Calculated properties

[GGA-PBEsol] AlN, aluminum-site vanadium, charge state +2: nearest-neighbor V–N distance = 1.83 Å, radial force constant of the shortest V–N pair = 14.9 eV/Å², V–N distance (2nd to 4th nearest N atoms) = 1.83 Å, radial force constant kr between V and each of the 2nd to 4th closest neighbouring N atoms = 16.0 eV/Å²